Computed values

Calculations on an O atom (bonded to 2 In and 1 Ga; 2.69 Å from the defect) at an O vacancy holding one H (charge -1; as H on metal; the missing O was bonded to 3 In and 1 Zn; nearest metals In at 1.7 Å, Zn at 2.0 Å, In at 2.5 Å, In at 2.7 Å and In at 2.8 Å) in amorphous InGaZnO4 of low density (5.53 g/cm³) with r2SCAN meta-GGA (remark: not checked against measurements; a learned potential made the glass; it may ionize in a larger cell; metals trap two of the electrons, and in HSE06 such forms are almost never as stable as charge +1; without the cell's charged background, about 0.2 eV higher per unit of positive charge; with the core hole its sign may differ) yield an initial-state O 1s core-level binding energy shift relative to the O average in the defect-free film of -0.06 eV and an initial-state O 1s core-level binding energy shift relative to the same atom in the defect-free structure of -0.03 eV.